Calculated properties

Crystal	Symmetry	lab value	Theory	E_hull [meV/atom]	Cohesive energy of the solid [eV per atom]	ρ_calc [g/cm3]
SrCO3	C2/m	SrCO3 (strontianite, Pnma): density = 3.7 g/cm³ (298 K)	DFT (r2SCAN)	46	6.00	3.64